As1 Ca1 P1 Sr1 Zn1 (Cmc2$_1$) by r²SCAN -> number of electrons in occupied 3p states per P atom 4.9, DOS-weighted average of E − E$_{VBM}$ over occupied P 3p states -1.95 eV
Mo1 O6 W1 Zn2 (P2$_1$/c) by r2SCAN+U -> number of electrons in occupied 2p states per O atom 5.1, DOS-weighted average of E − E$_{VBM}$ over occupied O 2p states -4.52 eV
BaAg5In (I-4m2) by r²SCAN -> number of electrons in occupied 5p states per In atom 2.7, occupied In 5p band centre relative to E$_F$ -2.78 eV
AgZr4S8 (R-3m) by r²SCAN -> number of electrons in occupied 4d states per Ag atom 9.9, occupied Ag 4d band centre relative to E$_F$ -4.12 eV, number of electrons in occupied 4d states per Zr atom 2.6, number of electrons in occupied 3p states per S atom 4.6, occupied S 3p band centre relative to E$_F$ -3.90 eV
Ni3Pd2Pt6 (P-1) by r²SCAN -> number of electrons in occupied 3d states per Ni atom 8.7, occupied Ni 3d band centre relative to E$_F$ -2.26 eV, number of electrons in occupied 4d states per Pd atom 9.3, occupied Pd 4d band centre relative to E$_F$ -3.05 eV, number of electrons in occupied 5d states per Pt atom 9.0, occupied Pt 5d band centre relative to E$_F$ -3.46 eV
Ba2 Ge1 In3 (Pmm2) by r²SCAN -> number of electrons in occupied 4s states per Ge atom 1.4, occupied Ge 4s band centre relative to E$_F$ -8.50 eV, number of electrons in occupied 4p states per Ge atom 3.3, occupied Ge 4p band centre relative to E$_F$ -2.29 eV
Cs1 Cu2 S4 Ta1 (Ama2) by r2SCAN+rVV10 -> number of electrons in occupied 5p states per Cs atom 6.0, DOS-weighted average of E − E$_{VBM}$ over occupied Cs 5p states -8.11 eV, number of electrons in occupied 3d states per Cu atom 9.7, DOS-weighted average of E − E$_{VBM}$ over occupied Cu 3d states -2.07 eV, number of electrons in occupied 5d states per Ta atom 3.9, number of electrons in occupied 3p states per S atom 4.7
Au1 O6 Y3 (P-1) by r²SCAN -> number of electrons in occupied 4d states per Y atom 1.2, DOS-weighted average of E − E$_{VBM}$ over occupied Y 4d states -2.51 eV, number of electrons in occupied 5d states per Au atom 8.8, DOS-weighted average of E − E$_{VBM}$ over occupied Au 5d states -3.82 eV, number of electrons in occupied 2p states per O atom 4.9, DOS-weighted average of E − E$_{VBM}$ over occupied O 2p states -2.03 eV
Ge2 Pt7 Sc1 (I4/mmm) by r²SCAN -> number of electrons in occupied 3d states per Sc atom 1.8, occupied Sc 3d band centre relative to E$_F$ -3.11 eV, number of electrons in occupied 5d states per Pt atom 9.0, occupied Pt 5d band centre relative to E$_F$ -3.48 eV, number of electrons in occupied 4s states per Ge atom 1.4, occupied Ge 4s band centre relative to E$_F$ -10.13 eV
In1 La12 Ru6 (Im-3) by r²SCAN -> number of electrons in occupied 5s states per In atom 1.4, occupied In 5s band centre relative to E$_F$ -5.23 eV, number of electrons in occupied 5p states per In atom 2.1, occupied In 5p band centre relative to E$_F$ -1.29 eV
Ag1 Au3 Ca6 (P2$_1$/m) by r²SCAN -> number of electrons in occupied 4d states per Ag atom 9.9, occupied Ag 4d band centre relative to E$_F$ -5.16 eV, number of electrons in occupied 5d states per Au atom 9.9, occupied Au 5d band centre relative to E$_F$ -4.84 eV
In1 Pt1 Si1 (P4/nmm) by r²SCAN -> number of electrons in occupied 5d states per Pt atom 8.9, occupied Pt 5d band centre relative to E$_F$ -4.61 eV, number of electrons in occupied 5s states per In atom 1.0, occupied In 5s band centre relative to E$_F$ -6.35 eV, number of electrons in occupied 5p states per In atom 2.1, occupied In 5p band centre relative to E$_F$ -3.94 eV
Hf1 O6 Sc1 Sr2 (C2/m) by r²SCAN -> number of electrons in occupied 3d states per Sc atom 1.2, occupied Sc 3d band centre relative to E$_F$ -2.22 eV, number of electrons in occupied 5d states per Hf atom 1.8, occupied Hf 5d band centre relative to E$_F$ -2.64 eV, number of electrons in occupied 2p states per O atom 5.0, occupied O 2p band centre relative to E$_F$ -1.59 eV
ordered Hf$_{1.5}$Zr$_{0.5}$Rh (P4/mmm) by r²SCAN -> number of electrons in occupied 5d states per Hf atom 2.9, occupied Hf 5d band centre relative to E$_F$ -2.46 eV, number of electrons in occupied 4d states per Zr atom 3.2, occupied Zr 4d band centre relative to E$_F$ -1.36 eV, number of electrons in occupied 4d states per Rh atom 8.3, occupied Rh 4d band centre relative to E$_F$ -3.33 eV
Ta4Co5As5 (I-4) by r²SCAN -> number of electrons in occupied 4p states per As atom 3.7, DOS-weighted average of E − E$_{VBM}$ over occupied As 4p states -3.91 eV
Ni1 Pd1 Zr4 (Cmmm) by r²SCAN -> number of electrons in occupied 4d states per Zr atom 3.1, occupied Zr 4d band centre relative to E$_F$ -1.70 eV, number of electrons in occupied 3d states per Ni atom 8.8, occupied Ni 3d band centre relative to E$_F$ -1.99 eV, number of electrons in occupied 4d states per Pd atom 9.2, occupied Pd 4d band centre relative to E$_F$ -4.04 eV
Ge3 La1 Ru1 (I4mm) by r²SCAN -> number of electrons in occupied 5d states per La atom 2.1, occupied La 5d band centre relative to E$_F$ -2.80 eV, number of electrons in occupied 4f states per La atom 0.2, occupied La 4f band centre relative to E$_F$ -1.67 eV, number of electrons in occupied 4d states per Ru atom 7.5, occupied Ru 4d band centre relative to E$_F$ -2.43 eV
ZnBeS2 (I-42d) by r²SCAN -> number of electrons in occupied 3d states per Zn atom 10, DOS-weighted average of E − E$_{VBM}$ over occupied Zn 3d states -6.05 eV, number of electrons in occupied 3p states per S atom 4.9, DOS-weighted average of E − E$_{VBM}$ over occupied S 3p states -2.63 eV
Au1 La1 Mg2 Sn1 (I4mm) by r²SCAN -> number of electrons in occupied 5s states per Sn atom 1.5, occupied Sn 5s band centre relative to E$_F$ -7.43 eV, number of electrons in occupied 5p states per Sn atom 3.7, occupied Sn 5p band centre relative to E$_F$ -2.05 eV
Rb3Sm2YO6 (C2/m) by r²SCAN -> number of electrons in occupied 4p states per Rb atom 5.9, DOS-weighted average of E − E$_{VBM}$ over occupied Rb 4p states -9.93 eV, number of electrons in occupied 5d states per Sm atom 1.3, DOS-weighted average of E − E$_{VBM}$ over occupied Sm 5d states -1.51 eV, number of electrons in occupied 4d states per Y atom 1.2, DOS-weighted average of E − E$_{VBM}$ over occupied Y 4d states -1.45 eV
Ga2 Mg1 Sc2 Zn1 (P-6m2) by r²SCAN -> number of electrons in occupied 4p states per Ga atom 3.2, occupied Ga 4p band centre relative to E$_F$ -2.15 eV
In1 Ni1 Se2 (Cc) by r²SCAN -> number of electrons in occupied 3d states per Ni atom 8.8, occupied Ni 3d band centre relative to E$_F$ -1.99 eV, number of electrons in occupied 5s states per In atom 1.1, occupied In 5s band centre relative to E$_F$ -6.63 eV, number of electrons in occupied 5p states per In atom 1.5, number of electrons in occupied 4p states per Se atom 4.6
Fe1 Ge4 La2 Pt3 (P-4m2) by r²SCAN -> number of electrons in occupied 5d states per Pt atom 8.9, occupied Pt 5d band centre relative to E$_F$ -3.96 eV, number of electrons in occupied 4s states per Ge atom 1.4, occupied Ge 4s band centre relative to E$_F$ -9.06 eV, number of electrons in occupied 4p states per Ge atom 2.9, occupied Ge 4p band centre relative to E$_F$ -3.52 eV
F6 Hg1 K1 Pd1 (C2) by r²SCAN -> number of electrons in occupied 2p states per F atom 5.6, DOS-weighted average of E − E$_{VBM}$ over occupied F 2p states -3.69 eV
CaBi2Cu2O4Se2 (I4/mmm) by r2SCAN+rVV10 -> number of electrons in occupied 6s states per Bi atom 1.6, occupied Bi 6s band centre relative to E$_F$ -8.35 eV, number of electrons in occupied 6p states per Bi atom 1.5, occupied Bi 6p band centre relative to E$_F$ -3.28 eV, number of electrons in occupied 3d states per Cu atom 9.6, occupied Cu 3d band centre relative to E$_F$ -2.61 eV
C$_4$H$_{12}$F$_6$N$_2$Si (C2/c) by r2SCAN+rVV10 -> number of electrons in occupied 2p states per N atom 3.8, DOS-weighted average of E − E$_{VBM}$ over occupied N 2p states -5.56 eV, number of electrons in occupied 1s states per H atom 0.6, DOS-weighted average of E − E$_{VBM}$ over occupied H 1s states -4.19 eV, number of electrons in occupied 3p states per Si atom 0.6, DOS-weighted average of E − E$_{VBM}$ over occupied Si 3p states -3.87 eV
HfRuPtGa (I-4m2) by r²SCAN -> number of electrons in occupied 4s states per Ga atom 1.1, occupied Ga 4s band centre relative to E$_F$ -7.46 eV, number of electrons in occupied 4p states per Ga atom 2.3, occupied Ga 4p band centre relative to E$_F$ -3.95 eV
Al3 Cs1 F12 K2 (R-3m) by r²SCAN -> number of electrons in occupied 5p states per Cs atom 5.9, DOS-weighted average of E − E$_{VBM}$ over occupied Cs 5p states -3.75 eV, number of electrons in occupied 3p states per K atom 6.0, DOS-weighted average of E − E$_{VBM}$ over occupied K 3p states -10.17 eV, number of electrons in occupied 3p states per Al atom 0.5, DOS-weighted average of E − E$_{VBM}$ over occupied Al 3p states -3.63 eV
Co1 Ir1 Rh2 (I4/mmm) by r²SCAN -> number of electrons in occupied 3d states per Co atom 7.6, occupied Co 3d band centre relative to E$_F$ -2.79 eV, number of electrons in occupied 4d states per Rh atom 8.2, occupied Rh 4d band centre relative to E$_F$ -3.21 eV, number of electrons in occupied 5d states per Ir atom 7.9, occupied Ir 5d band centre relative to E$_F$ -3.54 eV
BaSc2Ni9 (R-3m) by r²SCAN -> number of electrons in occupied 5p states per Ba atom 5.9, occupied Ba 5p band centre relative to E$_F$ -12.85 eV, number of electrons in occupied 3d states per Sc atom 1.9, occupied Sc 3d band centre relative to E$_F$ -2.40 eV, number of electrons in occupied 3d states per Ni atom 8.9, occupied Ni 3d band centre relative to E$_F$ -1.88 eV
Eu1 Ge3 (P6$_3$/mmc) by r²SCAN -> number of electrons in occupied 5d states per Eu atom 1.9, occupied Eu 5d band centre relative to E$_F$ -3.81 eV, number of electrons in occupied 4f states per Eu atom 6.8, occupied Eu 4f band centre relative to E$_F$ -0.63 eV, number of electrons in occupied 4s states per Ge atom 1.4, occupied Ge 4s band centre relative to E$_F$ -8.12 eV
Ga9 La1 Pd3 (C2/m) by r²SCAN -> number of electrons in occupied 5d states per La atom 2.3, occupied La 5d band centre relative to E$_F$ -2.90 eV, number of electrons in occupied 4f states per La atom 0.2, occupied La 4f band centre relative to E$_F$ -1.82 eV, number of electrons in occupied 4d states per Pd atom 9.3, occupied Pd 4d band centre relative to E$_F$ -3.84 eV